DFT results

formula  space group  method  bulk over shear modulus  longitudinal sound speed [km/s]  transverse sound speed [km/s]  mean sound speed [km/s]  Debye temperature [K]  minimum lattice thermal conductivity [W/(m K)]
CaSr$_2$P$_2$  Ibam, #72  r2SCAN+rVV10  1.97  4.78  2.63  2.93  282  0.58